{"compound": "Hf2Zr3MoN6", "space_group": "P-62m", "method": "SevenNet-l3i5 (machine-learned potential)", "formation energy [eV/atom]": -1.43}
{"compound": "Na3S2Se2V", "space_group": "Fmm2", "method": "HSE06", "volume [Å³/atom]": 23.6}